First-principles data

1. Mo8NiP3 (space group P1): DFT (r2SCAN) ρ_calc 9.02 g/cc, formation energy with respect to competing phases 29 meV/atom, cohesive energy 5.34 eV per atom, density of states at the Fermi energy 0.61 per eV per atom
2. BaSr2VO5 (space group I4/mcm): DFT (r2SCAN) ρ_calc 5.24 g/cc, formation energy with respect to competing phases 17 meV/atom, cohesive energy 5.72 eV per atom
3. Pd15Se2 (space group P4mm): DFT (r2SCAN) ρ_calc 10.61 g/cc, formation energy with respect to competing phases 25 meV/atom, cohesive energy 3.99 eV per atom, density of states at the Fermi energy 1.05 per eV per atom
4. HfZnAsN (space group Pmmn): DFT (r2SCAN) ρ_calc 7.96 g/cc, cohesive energy 4.93 eV per atom
5. beryllium telluride (space group P6_3mc): r²SCAN+rVV10 ρ_calc 5.07 g/cc, formation energy with respect to competing phases -459 meV/atom, cohesive energy 3.65 eV per atom; vs experiment: BeTe (F-43m): cohesive energy = 661 kJ/mol (heats of formation); BeTe (zincblende, F-43m): density = 5.09 g/cm³ (calculated (X-ray) density)
6. Ag3Al5S9 (space group P1): r²SCAN+rVV10 ρ_calc 3.45 g/cc, formation energy with respect to competing phases 59 meV/atom, cohesive energy 4.24 eV per atom
7. triiron silicide (space group P6_3/mmc): DFT (r2SCAN) ρ_calc 7.09 g/cc, formation energy with respect to competing phases 60 meV/atom, cohesive energy 4.82 eV per atom, density of states at the Fermi energy 0.56 per eV per atom; vs experiment: Fe3Si (D0_3, Fm-3m): density = 7.25 g/cm³ (from lattice parameters)
8. Na4Mg4RuBi3 (space group P-1): DFT (r2SCAN) ρ_calc 4.66 g/cc, formation energy with respect to competing phases 277 meV/atom, cohesive energy 2.19 eV per atom
9. cesium metaborate (space group R-3c): r²SCAN+rVV10 ρ_calc 4.00 g/cc, formation energy with respect to competing phases -41 meV/atom, cohesive energy 5.66 eV per atom; vs experiment: CsBO2 (cubic): density = 3.7 g/cm³ (approximate)
10. Ca2BiBr (space group C2/c): DFT (r2SCAN) ρ_calc 4.68 g/cc, formation energy with respect to competing phases 45 meV/atom, cohesive energy 3.46 eV per atom
11. Ca6FeCr5O24 (space group I-4m2): r²SCAN+U ρ_calc 3.19 g/cc, formation energy with respect to competing phases 37 meV/atom
12. gallium selenide (space group P-6m2): optB86b-vdW ρ_calc 4.96 g/cc, formation energy with respect to competing phases -69 meV/atom; vs experiment: GaSe (hexagonal, layered): density = 5.03 g/cm³
13. LaCoSb2 (space group P4/nmm): DFT (r2SCAN) ρ_calc 7.39 g/cc, formation energy with respect to competing phases 85 meV/atom, cohesive energy 4.17 eV per atom, density of states at the Fermi energy 0.42 per eV per atom
14. CaPbMgTeO6 (space group P2_1): r²SCAN+rVV10 ρ_calc 6.76 g/cc, formation energy with respect to competing phases 14 meV/atom, cohesive energy 4.81 eV per atom
15. CrSi63 (space group P-43m): DFT (r2SCAN) ρ_calc 2.34 g/cc, formation energy with respect to competing phases 50 meV/atom, cohesive energy 4.61 eV per atom
16. KLi2AgP2O7 (space group P21): r²SCAN+rVV10 ρ_calc 3.59 g/cc, formation energy with respect to competing phases 30 meV/atom, cohesive energy 4.89 eV per atom
17. CuCo3Si4O10Cl3 (space group Cm): r²SCAN+U+rVV10 ρ_calc 3.66 g/cc, formation energy with respect to competing phases 86 meV/atom
18. indium monoselenide (space group I4/mcm): r²SCAN+rVV10 ρ_calc 5.88 g/cc, formation energy with respect to competing phases 98 meV/atom, cohesive energy 3.23 eV per atom; vs experiment: InSe (phase not stated): density = 5.55 g/cm³
19. TlScS2 (space group R-3m): DFT (r2SCAN) ρ_calc 5.59 g/cc, formation energy with respect to competing phases -19 meV/atom, cohesive energy 4.58 eV per atom
20. Cs12HfSiTe2F16 (space group P-3m1): r²SCAN+rVV10 ρ_calc 4.82 g/cc, formation energy with respect to competing phases 19 meV/atom, cohesive energy 4.25 eV per atom
21. Al2TiO5 (space group Pbam): DFT (r2SCAN) ρ_calc 3.29 g/cc, cohesive energy 6.47 eV per atom; vs experiment: Al2TiO5 (α, orthorhombic): density = 3.68 g/cm³
22. NaPtAsSeS (space group P2_1): rev-vdW-DF2 ρ_calc 5.77 g/cc, formation energy with respect to competing phases 59 meV/atom
23. NdIr2Si2 (space group P4/nmm): DFT (r2SCAN) ρ_calc 11.32 g/cc, formation energy with respect to competing phases 26 meV/atom, density of states at the Fermi energy 0.48 per eV per atom
24. GdAg8CuHg14Ga8S32 (space group P-4): DFT (r2SCAN) ρ_calc 6.03 g/cc, formation energy with respect to competing phases 35 meV/atom, cohesive energy 2.90 eV per atom